Calculated properties

The reaction ZrH3* + F* + SiH4(g) → ZrH4* + SiH3F(g) at a top Zr atom (originally bonded to 6 F; already out on the surface, 6.4 Å from its lattice site) on fluorinated monoclinic ZrO2(-111), with 18.0 F per nm² (in a rebuilt form of the surface, 1.33 nm² cell) was studied in ωB97M-V//r2SCAN+rVV10 (remark: not checked against measurements; includes a rearrangement of the surface; the surface has many rebuilt forms, and lower ones may exist; the surface is metastable, as it has a lower form), where its ligand-uptake reaction energy equals 0.88 eV.

Within rev-vdW-DF2//r2SCAN+rVV10, the reaction Al* + F* + CF3COOH(g) → Al(CF3COO)* + HF(g) at a top Al atom (originally bonded to 5 F) on α-AlF3(01-12) at its fivefold site (1.92 nm² cell) (remark: not checked against measurements) is found to have a ligand-uptake reaction energy of -0.91 eV.